First-principles data

Compound, Symmetry, Theory, Absorption of a small sphere in water (400 to 700 nm) [μm²/μm³], Absorption of a small sphere in water (700 to 1350 nm) [μm²/μm³]
MnN, "P6_3/mmc, no. 194", r2SCAN, 17, 7.7